Computed values

With optB86b-vdW on r²SCAN geometries, we obtain for interstitial manganese (Mn_i) diffusion in MoSi2 (I4/mmm, #139) (remark: not checked against measurements; may not be converged with the cell's size; a lower path may be missing) a formation energy of the highest transition state for Mn migration, referenced to bulk Mn of 6.29 eV.